Simulation summary

KMo4S8 [P-1] | r2SCAN+rVV10 | magnetization M 0.00 Bohr magnetons per atom
InHgMg2 [I4/mmm, tetragonal] | DFT-r2SCAN | magnetization M 0.00 Bohr magnetons per atom
ScNaRb2I6 [Fm-3m, cubic] | r2SCAN+rVV10 | magnetization M 0.00 Bohr magnetons per atom
RaNH [I4mm] | DFT-r2SCAN | magnetization M 0.00 Bohr magnetons per atom
ThHO [F-43m] | r2SCAN+rVV10 (remark: the magnetic order is undecided) | magnetization M 0.16 Bohr magnetons per atom
L12 TiIr3 [Pm-3m] | DFT-PBEsol | magnetization M 0.00 Bohr magnetons per atom
LuAsO4 (lutetium arsenate) [I4_1/a, tetragonal] | DFT-HSE06 | magnetization M 0.00 Bohr magnetons per atom
Mg2ErSr [P4/mmm, tetragonal] | DFT-r2SCAN (remark: 4f moments left out) | magnetization M 0.07 Bohr magnetons per atom
Na4O(O2) [C2/m] | r2SCAN+rVV10 | magnetization M 0.00 Bohr magnetons per atom
Pt4Pd3Ir3H2 [Pmm2, orthorhombic] | DFT-PBEsol | magnetization M 0.00 Bohr magnetons per atom
ilmenite-type ZnSiO3 [R-3] | DFT-r2SCAN | magnetization M 0.00 Bohr magnetons per atom
LiFe2Co2P12 [C2/m] | DFT-r2SCAN (remark: the magnetic order is undecided) | magnetization M 0.03 Bohr magnetons per atom
Ba3Ra [Pm-3m, cubic] | DFT-r2SCAN | magnetization M 0.00 Bohr magnetons per atom
beta-Si3N4 [P63/m] | DFT-r2SCAN | magnetization M 0.00 Bohr magnetons per atom
Ti2AlB2 [R-3m] | r2SCAN+rVV10 | magnetization M 0.00 Bohr magnetons per atom
Sr(BH4)2 (strontium borohydride) [R-3, rhombohedral] | DFT-r2SCAN | magnetization M 0.00 Bohr magnetons per atom